DFT results

compound; space group; method; V/N [Å³/atom]
Sn4SSe2Te; P4mm; r2SCAN; 28.4
tetragonal BaSrZr2O6; P4/mmm; rigid-ion Morse (force field); 14.6